Q: What does r2SCAN+rVV10 give for NaAgOsBr6 in P-31c?
A: The osmium electric field gradient (V<sub>zz</sub>) is 29.7 ×10²¹ V/m², the Os-site field-gradient asymmetry parameter is 0.78, the Os NQCC (absolute value) is 617 MHz and the highest ν<sub>NQR</sub>(Os) is 339 MHz.

Task: estimate the r2SCAN result for Y3MgIr2PdZn2 in Amm2.
Answer: iridium electric field gradient (V<sub>zz</sub>) 20.1 ×10²¹ V/m² and Ir-site field-gradient asymmetry parameter 0.42

Q: What does r2SCAN give for LaAuZn2Ge in Imm2?
A: The gold electric field gradient (V<sub>zz</sub>) is 11.9 ×10²¹ V/m² and the Au-site field-gradient asymmetry parameter is 0.99.

Q: What does r2SCAN+rVV10 give for LiAu<sub>3</sub>TiTe<sub>4</sub> in P-43m, cubic?
A: The gold electric field gradient (V<sub>zz</sub>) is -8.85 ×10²¹ V/m², the Au-site field-gradient asymmetry parameter is 0.00, the Au NQCC (absolute value) is 117 MHz and the highest ν<sub>NQR</sub>(Au) is 58.5 MHz.